DFT results

Al2Te5 (No. 12) was studied in r²SCAN+rVV10, where its single-axis rms displacement u_rms (Al, 298 K) equals 0.129 Å and its single-axis rms displacement u_rms (Te, 298 K) equals 0.130 Å.
IrAsS (Pca21) was studied in r²SCAN, where its single-axis rms displacement u_rms (Ir, 298 K) equals 0.047 Å, its single-axis rms displacement u_rms (As, 298 K) equals 0.053 Å and its single-axis rms displacement u_rms (S, 298 K) equals 0.056 Å.
Within r²SCAN+U, NaTl2CrF6 (No. 225) is found to have a single-axis rms displacement u_rms (Na, 298 K) of 0.111 Å, a single-axis rms displacement u_rms (Tl, 298 K) of 0.137 Å, a single-axis rms displacement u_rms (Cr, 298 K) of 0.088 Å and a single-axis rms displacement u_rms (F, 298 K) of 0.135 Å.
Within r²SCAN+U, K2NiF6 (No. 225) is found to have a single-axis rms displacement u_rms (K, 298 K) of 0.138 Å, a single-axis rms displacement u_rms (Ni, 298 K) of 0.111 Å and a single-axis rms displacement u_rms (F, 298 K) of 0.147 Å.
Within r²SCAN, SrY2Si3O10 (P-1) is found to have a single-axis rms displacement u_rms (Sr, 298 K) of 0.087 Å, a single-axis rms displacement u_rms (Y, 298 K) of 0.072 Å, a single-axis rms displacement u_rms (Si, 298 K) of 0.067 Å and a single-axis rms displacement u_rms (O, 298 K) of 0.090 Å.
Ag2O3 (No. 43) was studied in r²SCAN, where its single-axis rms displacement u_rms (Ag, 298 K) equals 0.073 Å and its single-axis rms displacement u_rms (O, 298 K) equals 0.088 Å.
Within r²SCAN, WCo7 (No. 187) is found to have a single-axis rms displacement u_rms (W, 298 K) of 0.058 Å and a single-axis rms displacement u_rms (Co, 298 K) of 0.066 Å.
linnaeite (Co3S4) was studied in r²SCAN, where its single-axis rms displacement u_rms (Co, 298 K) equals 0.066 Å and its single-axis rms displacement u_rms (S, 298 K) equals 0.069 Å.
CaMgP2O7 (P-1) was studied in r²SCAN, where its single-axis rms displacement u_rms (Ca, 298 K) equals 0.103 Å, its single-axis rms displacement u_rms (Mg, 298 K) equals 0.081 Å, its single-axis rms displacement u_rms (P, 298 K) equals 0.068 Å and its single-axis rms displacement u_rms (O, 298 K) equals 0.091 Å.
ScMnSi (No. 189) was studied in r²SCAN, where its single-axis rms displacement u_rms (Sc, 298 K) equals 0.075 Å, its single-axis rms displacement u_rms (Mn, 298 K) equals 0.075 Å and its single-axis rms displacement u_rms (Si, 298 K) equals 0.076 Å.
ScSbO4 (No. 65) was studied in r²SCAN, where its single-axis rms displacement u_rms (Sc, 298 K) equals 0.062 Å, its single-axis rms displacement u_rms (Sb, 298 K) equals 0.052 Å and its single-axis rms displacement u_rms (O, 298 K) equals 0.073 Å.
La2SiO5 (No. 15) was studied in r²SCAN, where its single-axis rms displacement u_rms (La, 298 K) equals 0.081 Å, its single-axis rms displacement u_rms (Si, 298 K) equals 0.073 Å and its single-axis rms displacement u_rms (O, 298 K) equals 0.103 Å.
Within r²SCAN, BaGd2O4 (No. 227) is found to have a single-axis rms displacement u_rms (Ba, 298 K) of 0.088 Å, a single-axis rms displacement u_rms (Gd, 298 K) of 0.076 Å and a single-axis rms displacement u_rms (O, 298 K) of 0.091 Å.
PtIn2 (Fm-3m) was studied in r²SCAN, where its single-axis rms displacement u_rms (Pt, 298 K) equals 0.090 Å and its single-axis rms displacement u_rms (In, 298 K) equals 0.091 Å.
Within r²SCAN+U, CoMn4O8 (No. 12) is found to have a single-axis rms displacement u_rms (Co, 298 K) of 0.060 Å, a single-axis rms displacement u_rms (Mn, 298 K) of 0.071 Å and a single-axis rms displacement u_rms (O, 298 K) of 0.074 Å.
β-Sn (No. 141) was studied in r²SCAN, where its single-axis rms displacement u_rms (Sn, 298 K) equals 0.133 Å.
FeTeS (No. 31) was studied in r²SCAN, where its single-axis rms displacement u_rms (Fe, 298 K) equals 0.059 Å, its single-axis rms displacement u_rms (Te, 298 K) equals 0.059 Å and its single-axis rms displacement u_rms (S, 298 K) equals 0.065 Å.
CrIr3 (No. 221) was studied in r²SCAN, where its single-axis rms displacement u_rms (Cr, 298 K) equals 0.056 Å and its single-axis rms displacement u_rms (Ir, 298 K) equals 0.047 Å.
Within r²SCAN, BiTiRuO6 (No. 149) is found to have a single-axis rms displacement u_rms (Bi, 298 K) of 0.089 Å, a single-axis rms displacement u_rms (Ti, 298 K) of 0.080 Å, a single-axis rms displacement u_rms (Ru, 298 K) of 0.065 Å and a single-axis rms displacement u_rms (O, 298 K) of 0.086 Å.
Within r²SCAN+rVV10, SrCl2·2H2O (No. 15) is found to have a single-axis rms displacement u_rms (Sr, 298 K) of 0.146 Å, a single-axis rms displacement u_rms (O, 298 K) of 0.150 Å, a single-axis rms displacement u_rms (H, 298 K) of 0.209 Å and a single-axis rms displacement u_rms (Cl, 298 K) of 0.148 Å.
Within r²SCAN, CuCdVO4 (No. 63) is found to have a single-axis rms displacement u_rms (Cu, 298 K) of 0.160 Å, a single-axis rms displacement u_rms (Cd, 298 K) of 0.091 Å, a single-axis rms displacement u_rms (V, 298 K) of 0.077 Å and a single-axis rms displacement u_rms (O, 298 K) of 0.105 Å.
NASICON Ti2(PO4)3 was studied in r²SCAN, where its single-axis rms displacement u_rms (Ti, 298 K) equals 0.077 Å, its single-axis rms displacement u_rms (P, 298 K) equals 0.076 Å and its single-axis rms displacement u_rms (O, 298 K) equals 0.116 Å.
Ba2Mn(PO4)2 (No. 14) was studied in r²SCAN+U, where its single-axis rms displacement u_rms (Ba, 298 K) equals 0.106 Å, its single-axis rms displacement u_rms (Mn, 298 K) equals 0.098 Å, its single-axis rms displacement u_rms (P, 298 K) equals 0.089 Å and its single-axis rms displacement u_rms (O, 298 K) equals 0.128 Å.
Within r²SCAN, BaSiTeO6 (No. 149) is found to have a single-axis rms displacement u_rms (Ba, 298 K) of 0.089 Å, a single-axis rms displacement u_rms (Si, 298 K) of 0.067 Å, a single-axis rms displacement u_rms (Te, 298 K) of 0.061 Å and a single-axis rms displacement u_rms (O, 298 K) of 0.081 Å.
nevskite (BiSe) was studied in r²SCAN+rVV10, where its single-axis rms displacement u_rms (Bi, 298 K) equals 0.124 Å and its single-axis rms displacement u_rms (Se, 298 K) equals 0.107 Å.
Within r²SCAN+U, SrCoGe2O6 (C2/c) is found to have a single-axis rms displacement u_rms (Sr, 298 K) of 0.084 Å, a single-axis rms displacement u_rms (Co, 298 K) of 0.076 Å, a single-axis rms displacement u_rms (Ge, 298 K) of 0.068 Å and a single-axis rms displacement u_rms (O, 298 K) of 0.087 Å.
Ba3LaIrO6 (No. 167) was studied in r²SCAN, where its single-axis rms displacement u_rms (Ba, 298 K) equals 0.082 Å, its single-axis rms displacement u_rms (La, 298 K) equals 0.072 Å, its single-axis rms displacement u_rms (Ir, 298 K) equals 0.062 Å and its single-axis rms displacement u_rms (O, 298 K) equals 0.090 Å.
VRh (No. 65) was studied in r²SCAN, where its single-axis rms displacement u_rms (V, 298 K) equals 0.068 Å and its single-axis rms displacement u_rms (Rh, 298 K) equals 0.061 Å.
Zn2BeO3 (Imm2) was studied in r²SCAN, where its single-axis rms displacement u_rms (Zn, 298 K) equals 0.079 Å, its single-axis rms displacement u_rms (Be, 298 K) equals 0.078 Å and its single-axis rms displacement u_rms (O, 298 K) equals 0.074 Å.
Within r²SCAN+rVV10, CsGdZnSe3 (No. 63) is found to have a single-axis rms displacement u_rms (Cs, 298 K) of 0.150 Å, a single-axis rms displacement u_rms (Gd, 298 K) of 0.102 Å, a single-axis rms displacement u_rms (Zn, 298 K) of 0.118 Å and a single-axis rms displacement u_rms (Se, 298 K) of 0.105 Å.
Within r²SCAN+U, KFe3(SeO4)2(OH)6 (No. 166) is found to have a single-axis rms displacement u_rms (K, 298 K) of 0.120 Å, a single-axis rms displacement u_rms (Fe, 298 K) of 0.081 Å, a single-axis rms displacement u_rms (H, 298 K) of 0.156 Å, a single-axis rms displacement u_rms (Se, 298 K) of 0.081 Å and a single-axis rms displacement u_rms (O, 298 K) of 0.105 Å.
Ba5Gd8Zn4O21 (No. 87) was studied in r²SCAN, where its single-axis rms displacement u_rms (Ba, 298 K) equals 0.088 Å, its single-axis rms displacement u_rms (Gd, 298 K) equals 0.065 Å, its single-axis rms displacement u_rms (Zn, 298 K) equals 0.076 Å and its single-axis rms displacement u_rms (O, 298 K) equals 0.088 Å.